Relaxed structures from a DFT study of V on Si's site at the perfect screw dislocation in SiC (F-43m)

They can include metastable forms and reference structures, such as a clean host or a free molecule. Learned potentials proposed many of the starting structures, and made any amorphous part.

The defect in the dipole's cell (C288Si287V, charge +1), relaxed in r2SCAN:
576
Lattice="16.3671 -15.1168 1.5399 15.8743 15.1168 -1.5401 0 0 12.3218" pbc="T T T"
Si 23.149 7.871 -0.741
C 10.641 7.189 -0.566
C 21.358 7.274 -0.584
Si 10.642 5.304 -0.516
Si 12.421 7.83 -0.463
Si 19.549 10.426 -0.458
C 14.235 4.708 -0.378
C 19.579 4.758 -0.43
Si 16.008 5.357 -0.372
C 15.999 7.244 -0.407
Si 17.777 7.892 -0.435
C 12.418 9.717 -0.437
C 17.769 9.78 -0.397
Si 14.193 10.365 -0.367
Si 14.262 2.821 -0.268
C 14.173 12.252 -0.26
Si 15.938 12.909 -0.227
C 10.923 -0.394 0.05
Si 31.347 0.305 0.011
Si 23.088 0.397 -0.003
C 15.881 14.795 -0.034
Si 4.425 0.369 0.066
C 19.769 -2.813 0.314
Si 10.877 -2.281 0.297
C 4.375 2.249 0.296
Si 27.719 2.812 0.295
Si 21.54 -2.167 0.374
C 25.887 2.17 0.404
C 9.128 -2.993 0.524
Si 6.149 2.868 0.503
Si 9.094 -4.819 0.602
C 6.144 4.755 0.583
C 23.4 -5.344 0.669
Si 24.041 5.358 0.729
C 24.059 7.236 0.748
C 7.284 -5.365 0.843
Si 7.938 5.339 0.817
C 7.943 7.229 0.772
Si 25.185 -4.744 0.908
C 22.248 4.785 0.94
Si 9.736 7.828 0.928
C 25.163 -2.812 0.982
Si 22.211 2.929 1.047
Si 20.459 7.91 0.994
C 20.459 9.798 1.037
Si 5.422 -2.136 1.144
C 8.272 -0.463 1.121
C 9.806 2.143 1.076
C 11.552 4.684 1.069
Si 13.33 5.326 1.136
Si 18.68 5.384 1.12
C 13.321 7.214 1.095
C 18.678 7.27 1.089
Si 15.099 7.861 1.132
Si 11.515 10.348 1.084
C 3.65 -2.799 1.2
Si 26.949 -2.244 1.193
C 20.469 2.248 1.236
Si 11.576 2.795 1.181
C 16.907 4.736 1.179
C 15.089 9.748 1.166
Si 16.865 10.397 1.168
C 15.164 2.193 1.31
Si 16.927 2.849 1.288
C 16.837 12.284 1.279
C 26.836 -0.34 1.419
C 18.746 -0.296 1.541
Si 1.755 0.339 1.545
Si 9.948 0.265 1.464
Si 15.224 0.306 1.514
Si 28.657 0.287 1.526
Si 20.476 0.355 1.463
C 13.473 -0.352 1.559
C 5.319 -0.257 1.575
C 15.413 -12.923 1.742
Si 13.518 -2.237 1.749
Si 17.182 -12.266 1.768
C 17.082 -2.835 1.77
Si 18.845 -2.18 1.788
C 28.592 2.168 1.792
Si 3.478 2.875 1.839
C 17.157 -10.38 1.876
Si 13.589 -9.785 1.914
Si 18.934 -9.734 1.94
Si 15.35 -7.255 1.919
C 15.336 -5.37 1.883
Si 17.111 -4.721 1.883
C 11.754 -2.89 1.853
C 11.799 -10.432 1.982
C 13.569 -7.903 1.954
C 18.926 -7.846 1.967
C 20.706 -5.318 2.018
Si 11.764 -4.773 1.958
Si 8.181 -2.25 2.01
Si 9.983 -7.285 2.124
Si 20.71 -7.209 2.065
C 9.985 -5.41 2.122
Si 22.497 -4.698 2.148
C 22.504 -2.793 2.054
Si 6.999 0.444 2.105
C 7.054 2.308 2.096
Si 24.934 2.848 2.137
C 24.973 4.716 2.182
Si 23.149 7.887 2.344
Si 6.376 -4.694 2.447
C 8.859 4.697 2.43
C 26.104 -5.405 2.465
C 6.386 -2.794 2.539
Si 23.109 0.446 2.506
C 23.158 2.313 2.519
Si 8.86 2.804 2.495
Si 21.35 5.402 2.522
C 10.636 7.207 2.514
C 21.359 7.281 2.502
Si 24.298 -2.252 2.577
Si 10.645 5.315 2.564
Si 12.419 7.838 2.615
Si 17.775 7.89 2.646
C 12.41 9.728 2.639
Si 19.548 10.421 2.622
C 27.87 -2.874 2.721
C 14.231 4.703 2.702
C 19.577 4.762 2.655
Si 16.006 5.354 2.709
C 15.998 7.241 2.673
C 17.768 9.776 2.683
Si 14.188 10.37 2.711
Si 2.729 -2.176 2.805
Si 29.639 -2.233 2.831
C 12.482 2.159 2.785
Si 14.254 2.814 2.814
Si 19.58 2.878 2.771
C 14.163 12.259 2.818
C 17.823 2.225 2.852
Si 15.932 12.912 2.854
C 21.434 -0.256 3.024
C 29.59 -0.345 3.017
Si 12.534 0.278 3.048
Si 17.868 0.338 3.049
C 15.868 14.798 3.047
C 10.732 -0.377 3.135
C 2.632 -0.293 3.053
C 16.125 -0.322 3.083
Si 26.06 0.276 3.113
Si 31.348 0.308 3.07
Si 4.367 0.359 3.139
C 18.078 -12.892 3.286
Si 14.507 -12.296 3.312
C 14.419 -2.866 3.305
Si 16.181 -2.208 3.275
C 14.48 -10.411 3.429
Si 16.26 -9.76 3.426
C 18.016 -5.338 3.45
Si 14.44 -4.75 3.415
C 19.769 -2.8 3.393
Si 10.835 -2.252 3.377
C 4.373 2.25 3.377
Si 27.697 2.803 3.404
C 19.829 -10.358 3.487
C 16.246 -7.874 3.46
Si 12.672 -7.281 3.513
Si 18.027 -7.227 3.49
C 12.666 -5.4 3.484
Si 19.796 -4.694 3.513
Si 21.54 -2.141 3.451
C 24.39 -0.459 3.468
C 25.922 2.152 3.502
Si 10.895 -9.798 3.574
Si 21.609 -9.727 3.628
C 10.889 -7.923 3.616
C 21.608 -7.845 3.638
C 9.046 -2.821 3.6
Si 6.138 2.923 3.594
C 23.404 -5.363 3.749
Si 9.065 -4.742 3.68
C 6.139 4.783 3.671
Si 23.399 -7.249 3.798
Si 24.049 5.356 3.796
C 24.06 7.237 3.825
C 7.278 -5.343 3.926
Si 7.942 5.345 3.899
C 7.943 7.232 3.856
Si 25.214 -4.82 3.986
C 22.259 4.761 4.023
Si 9.736 7.828 4.027
C 25.247 -2.989 4.06
Si 22.253 2.878 4.113
C 11.546 4.675 4.149
Si 20.455 7.909 4.077
C 20.452 9.792 4.121
Si 5.424 -2.158 4.223
C 9.787 2.116 4.179
Si 13.327 5.323 4.216
Si 18.678 5.385 4.202
C 13.319 7.213 4.172
C 18.675 7.269 4.171
Si 15.098 7.861 4.211
C 15.089 9.749 4.243
Si 11.516 10.337 4.177
Si 16.866 10.399 4.247
C 3.65 -2.81 4.279
Si 26.996 -2.279 4.281
C 20.49 2.25 4.309
Si 11.566 2.78 4.268
C 16.906 4.736 4.26
C 15.163 2.193 4.39
Si 16.925 2.85 4.37
C 16.84 12.287 4.356
C 27.044 -0.387 4.518
Si 20.537 0.368 4.533
C 13.471 -0.355 4.608
C 5.261 -0.291 4.631
C 18.779 -0.287 4.617
Si 1.752 0.339 4.634
Si 15.219 0.306 4.577
Si 28.741 0.28 4.613
Si 6.981 0.417 4.622
Si 9.902 0.241 4.722
C 15.409 -12.922 4.816
Si 17.18 -12.267 4.845
Si 13.514 -2.239 4.818
C 11.751 -2.895 4.91
C 17.086 -2.831 4.853
Si 18.852 -2.171 4.869
C 28.621 2.164 4.874
Si 3.477 2.875 4.921
C 17.156 -10.381 4.956
Si 13.581 -9.786 4.997
Si 18.933 -9.736 5.019
C 13.569 -7.902 5.036
C 18.924 -7.85 5.047
Si 15.349 -7.254 5.001
C 15.338 -5.368 4.966
Si 11.763 -4.776 5.027
Si 17.113 -4.718 4.965
C 11.799 -10.43 5.064
Si 20.707 -7.216 5.143
C 20.7 -5.329 5.096
C 22.487 -2.822 5.111
C 24.385 -0.47 5.143
Si 9.982 -7.284 5.187
C 9.982 -5.408 5.172
Si 22.487 -4.713 5.219
C 7.044 2.24 5.154
Si 24.953 2.807 5.185
Si 8.175 -2.301 5.268
C 24.969 4.696 5.253
Si 23.15 7.876 5.423
Si 6.365 -4.707 5.538
Si 24.294 -2.304 5.48
C 8.85 4.689 5.509
C 26.103 -5.408 5.577
C 6.367 -2.821 5.643
C 8.264 -0.472 5.608
C 23.164 2.246 5.613
Si 8.84 2.796 5.574
Si 10.642 5.304 5.645
Si 21.354 5.401 5.589
C 10.64 7.188 5.594
C 21.358 7.277 5.579
C 19.58 4.761 5.734
Si 12.421 7.829 5.697
Si 17.776 7.893 5.726
C 12.419 9.715 5.721
Si 19.549 10.427 5.704
C 27.873 -2.896 5.826
Si 19.592 2.877 5.843
C 14.235 4.709 5.783
Si 16.008 5.358 5.79
C 15.999 7.245 5.754
C 17.769 9.781 5.764
Si 14.192 10.364 5.793
Si 2.734 -2.17 5.884
Si 29.638 -2.241 5.925
C 12.5 2.164 5.866
C 17.829 2.225 5.931
Si 14.262 2.822 5.894
C 14.174 12.251 5.899
Si 15.938 12.909 5.934
Si 26.027 0.235 6.011
C 29.597 -0.354 6.13
C 2.661 -0.286 6.137
C 21.38 -0.291 6.124
Si 12.617 0.279 6.126
Si 17.868 0.338 6.119
Si 23.098 0.418 6.132
C 15.882 14.796 6.125
C 10.924 -0.393 6.212
C 16.113 -0.32 6.159
Si 31.348 0.306 6.168
Si 4.425 0.368 6.227
C 18.076 -12.891 6.366
Si 14.514 -12.294 6.394
C 14.41 -2.861 6.385
Si 16.176 -2.206 6.354
C 14.483 -10.41 6.509
Si 16.26 -9.76 6.505
C 16.248 -7.874 6.54
C 18.016 -5.341 6.53
Si 14.435 -4.748 6.496
C 19.77 -2.81 6.474
Si 10.877 -2.28 6.458
Si 21.542 -2.161 6.53
C 4.375 2.248 6.456
Si 27.697 2.782 6.472
C 19.829 -10.356 6.569
Si 12.668 -7.279 6.593
Si 18.027 -7.228 6.57
C 12.658 -5.394 6.565
Si 19.795 -4.699 6.592
C 25.916 2.112 6.56
Si 10.889 -9.801 6.65
Si 21.608 -9.72 6.719
C 10.881 -7.913 6.697
C 21.608 -7.838 6.722
C 9.128 -2.991 6.686
Si 6.149 2.868 6.664
C 6.144 4.754 6.744
C 23.4 -5.346 6.829
Si 9.095 -4.817 6.765
Si 23.402 -7.241 6.88
Si 24.063 5.348 6.865
C 7.942 7.228 6.933
C 24.066 7.231 6.907
C 7.284 -5.361 7.007
Si 7.938 5.338 6.978
Si 25.185 -4.749 7.069
C 25.168 -2.823 7.144
C 22.262 4.785 7.096
Si 9.736 7.825 7.09
C 9.805 2.143 7.238
Si 22.26 2.928 7.177
C 11.552 4.684 7.23
Si 20.46 7.91 7.155
C 20.459 9.799 7.199
Si 11.518 10.336 7.247
Si 5.422 -2.136 7.306
C 8.271 -0.463 7.283
Si 11.576 2.795 7.342
C 16.909 4.737 7.341
Si 13.33 5.327 7.297
Si 18.682 5.385 7.28
C 13.321 7.214 7.257
C 18.679 7.271 7.251
Si 15.098 7.861 7.293
C 15.089 9.748 7.327
Si 16.864 10.398 7.33
C 3.649 -2.799 7.362
Si 26.96 -2.265 7.357
C 20.5 2.25 7.389
C 16.836 12.284 7.44
C 15.166 2.194 7.473
Si 16.931 2.85 7.45
C 26.866 -0.392 7.586
Si 9.948 0.266 7.625
Si 20.486 0.357 7.619
C 13.474 -0.351 7.721
C 5.319 -0.257 7.736
C 18.752 -0.293 7.701
Si 1.756 0.339 7.705
Si 15.225 0.307 7.676
Si 28.669 0.275 7.687
C 15.417 -12.923 7.897
Si 17.183 -12.266 7.926
C 17.083 -2.834 7.931
Si 13.519 -2.236 7.91
Si 18.848 -2.178 7.947
C 28.623 2.159 7.948
C 17.157 -10.38 8.036
C 15.336 -5.371 8.044
Si 17.112 -4.721 8.043
C 11.755 -2.889 8.014
Si 3.478 2.875 7.999
C 11.795 -10.443 8.14
Si 13.58 -9.793 8.074
Si 18.933 -9.734 8.1
C 13.568 -7.906 8.114
C 18.926 -7.846 8.128
Si 15.348 -7.257 8.079
Si 11.765 -4.772 8.119
Si 20.709 -7.209 8.225
C 20.706 -5.318 8.179
C 22.506 -2.794 8.213
Si 8.181 -2.249 8.172
Si 24.996 2.793 8.247
Si 9.986 -7.285 8.284
C 9.986 -5.409 8.284
Si 22.497 -4.699 8.307
Si 6.999 0.445 8.267
C 7.054 2.308 8.257
C 24.987 4.684 8.33
Si 23.156 7.876 8.499
C 26.105 -5.41 8.627
Si 6.376 -4.695 8.61
Si 23.117 0.439 8.644
C 8.858 4.697 8.591
C 6.385 -2.795 8.702
Si 24.301 -2.26 8.731
C 23.193 2.305 8.681
Si 8.86 2.804 8.657
Si 10.644 5.315 8.725
Si 21.359 5.399 8.673
C 10.636 7.206 8.676
C 21.363 7.278 8.662
C 19.584 4.761 8.814
C 15.998 7.242 8.834
Si 12.419 7.835 8.778
Si 17.775 7.89 8.806
C 12.411 9.723 8.805
C 17.768 9.776 8.844
Si 19.547 10.421 8.783
C 27.878 -2.895 8.886
C 12.481 2.159 8.945
Si 19.598 2.878 8.923
C 14.231 4.703 8.863
Si 16.006 5.355 8.87
Si 14.188 10.367 8.875
Si 2.729 -2.175 8.966
Si 29.643 -2.241 8.994
C 17.835 2.226 9.013
Si 14.254 2.815 8.975
C 14.164 12.256 8.983
Si 15.932 12.911 9.017
C 29.598 -0.352 9.182
C 2.631 -0.292 9.214
C 16.128 -0.321 9.243
C 21.441 -0.257 9.183
Si 26.09 0.227 9.235
Si 12.534 0.278 9.209
Si 17.873 0.338 9.209
Si 31.353 0.306 9.232
C 15.868 14.797 9.212
C 10.732 -0.377 9.296
Si 4.367 0.359 9.3
C 18.079 -12.891 9.446
Si 16.182 -2.207 9.436
Si 14.518 -12.3 9.47
C 14.42 -2.866 9.466
Si 10.835 -2.252 9.538
C 4.373 2.25 9.538
Si 27.733 2.788 9.549
C 14.482 -10.413 9.588
C 19.829 -10.358 9.648
Si 16.26 -9.76 9.585
C 16.247 -7.874 9.62
C 12.667 -5.402 9.645
C 18.017 -5.338 9.61
Si 14.44 -4.751 9.576
C 19.771 -2.799 9.553
Si 21.541 -2.14 9.609
C 24.399 -0.464 9.612
C 25.993 2.088 9.615
Si 10.901 -9.808 9.726
Si 12.673 -7.284 9.672
Si 18.027 -7.226 9.651
Si 19.797 -4.693 9.673
Si 21.609 -9.727 9.789
C 10.892 -7.929 9.777
C 21.608 -7.846 9.799
Si 9.066 -4.743 9.841
C 9.046 -2.822 9.762
Si 6.138 2.923 9.755
C 6.139 4.784 9.832
C 23.404 -5.364 9.91
Si 24.057 5.329 9.935
Si 23.399 -7.25 9.958
C 7.943 7.232 10.017
C 24.068 7.218 9.986
C 7.281 -5.35 10.088
Si 25.214 -4.824 10.147
Si 7.942 5.345 10.06
C 25.247 -2.992 10.22
C 22.265 4.758 10.182
Si 9.736 7.827 10.189
Si 20.455 7.907 10.235
C 9.786 2.116 10.34
Si 22.269 2.881 10.26
C 11.546 4.674 10.31
C 13.319 7.212 10.335
C 18.676 7.268 10.33
C 20.452 9.791 10.281
Si 11.516 10.336 10.342
C 3.649 -2.81 10.44
Si 27.002 -2.299 10.438
Si 5.423 -2.158 10.384
Si 11.566 2.78 10.429
C 16.907 4.736 10.42
Si 13.327 5.322 10.377
Si 18.679 5.383 10.36
Si 15.098 7.86 10.373
C 15.09 9.748 10.405
Si 16.866 10.398 10.409
C 15.164 2.193 10.548
C 20.503 2.247 10.473
Si 16.928 2.85 10.527
C 16.84 12.286 10.518
C 27.052 -0.409 10.671
Si 15.22 0.305 10.737
Si 20.543 0.363 10.692
C 13.471 -0.355 10.768
C 5.26 -0.292 10.793
C 18.782 -0.286 10.778
Si 1.753 0.339 10.797
Si 28.748 0.27 10.774
Si 6.981 0.417 10.783
Si 9.902 0.241 10.882
C 15.416 -12.923 10.978
Si 17.184 -12.267 11.006
C 17.087 -2.83 11.014
Si 13.514 -2.24 10.978
Si 18.853 -2.172 11.03
C 28.63 2.159 11.039
C 17.157 -10.381 11.116
C 15.338 -5.369 11.127
Si 17.114 -4.718 11.126
C 11.75 -2.897 11.071
Si 3.477 2.875 11.083
C 11.805 -10.44 11.223
Si 13.587 -9.788 11.155
Si 18.934 -9.735 11.18
C 13.571 -7.904 11.197
C 18.925 -7.849 11.208
Si 15.351 -7.255 11.161
Si 11.763 -4.778 11.187
Si 9.986 -7.29 11.343
Si 20.707 -7.216 11.304
C 9.982 -5.413 11.332
C 20.7 -5.328 11.256
C 22.487 -2.82 11.272
C 24.372 -0.46 11.282
C 7.043 2.24 11.316
V 24.925 2.75 11.275
Si 22.488 -4.713 11.38
Si 8.174 -2.301 11.429
C 24.975 4.694 11.448
Si 24.292 -2.306 11.636
C 26.102 -5.407 11.739
Si 6.366 -4.709 11.696
Si 8.84 2.796 11.735
C 8.85 4.69 11.67
Si 21.351 5.4 11.749
C 6.367 -2.823 11.803
C 8.264 -0.472 11.769
C 23.106 2.235 11.831
C 27.87 -2.894 11.993
Si 2.734 -2.17 12.046
C 12.499 2.163 12.026
Si 19.586 2.875 12.004
Si 29.638 -2.242 12.089
Si 26.016 0.211 12.119
C 17.825 2.224 12.089
C 29.592 -0.354 12.297
C 2.661 -0.286 12.299
C 16.112 -0.321 12.319
C 21.374 -0.298 12.291
Si 12.617 0.278 12.287
Si 17.867 0.337 12.278
C 18.076 -12.891 12.529
C 14.41 -2.862 12.546
Si 16.175 -2.207 12.514
Si 14.524 -12.295 12.556
C 14.486 -10.41 12.67
C 19.829 -10.356 12.73
Si 16.263 -9.759 12.666
C 16.248 -7.874 12.701
Si 18.027 -7.228 12.731
C 12.657 -5.396 12.725
C 18.016 -5.342 12.691
Si 14.436 -4.748 12.656
Si 10.911 -9.803 12.807
Si 12.671 -7.28 12.753
Si 19.795 -4.701 12.754
Si 21.609 -9.719 12.88
C 10.882 -7.917 12.857
C 21.609 -7.837 12.883
Si 23.402 -7.239 13.041
